Simulation summary

Q: What does r²SCAN give for monoclinic Rb₄RhO₄ in C2/m?
A: The calculated electronic band gap is 1.1 eV.

Q: What does r²SCAN give for a (110)-oriented surface of orthorhombic Zr₄N in Cmce (t_film = 5.6 Å)?
A: The work function φ is 3.3 eV.

Q: What does r²SCAN give for titanium incorporated on the chromium sublattice in cubic WCr₂ in Fd3̄m (substitution level 1/16)?
A: The near-Fermi-level density of states (DOS, window half-width ≈ 0.4 eV) is 1.152 states/eV per atom.

Q: What does MACE-MPA-0 (machine-learned potential) give for a neutral oxygen self-interstitial in monoclinic MgZrGe₂O₇ in C2 (relative to the pure elements, supercell of 33 atoms)?
A: The E_form is 1.6 eV.

Task: estimate the HSE06 result for Hf3Ni4Ge2Si2 in C2/m.
Answer: near-Fermi-level density of states (DOS, window half-width ≈ 0.4 eV) 0.248 states/eV per atom

Q: What does r²SCAN give for monoclinic Ti₄VCrN₆ in C2/m?
A: The unit-cell edge length a is 15.35 Å, the b lattice parameter is 2.979 Å and the c is 5.203 Å.

Q: What does PBEsol give for a (010)-oriented surface of orthorhombic Ca₂LaIr in Pnma (t_film = 4.8 Å)?
A: The near-Fermi-level density of states (DOS, window half-width ≈ 0.2 eV) is 0.698 states/eV per atom.

Task: estimate the r²SCAN result for a (101̄1)-oriented surface of rhombohedral Co₃Ge₂ in R3̄m (t_film = 4.2 Å).
Answer: near-Fermi-level density of states (DOS, window half-width ≈ 0.2 eV) 0.717 states/eV per atom, electron spin polarization in an energy window around EF -43.11 % and maximum site-projected spin moment 1.977 Bohr magnetons

Task: estimate the HISS result for a (100)-oriented surface of monoclinic SrTcO₃ in C2/m (t_film = 18.2 Å).
Answer: electron affinity (EA) 2.5 eV

Task: estimate the HSE06 result for a neutral gallium-site vacancy (site 2 of 2) in monoclinic In₃Ga₂AlP₆ in Pm (24 atoms/cell).
Answer: calculated largest gap near EF 1.312 eV, calculated occupied-unoccupied gap 0.000 eV and maximum site-projected spin moment 0.230 Bohr magnetons

Task: estimate the HSE06 result for a thin (110)-oriented layer of TiV₅ (~14 Å thick ({211} of the parent cubic lattice), outermost V replaced by Cr).
Answer: work function φ 4.3 eV

Q: What does HSE06 give for monoclinic CdHgZn₈S₂Te₈ in Cm?
A: The calculated electronic band gap is 0.9 eV.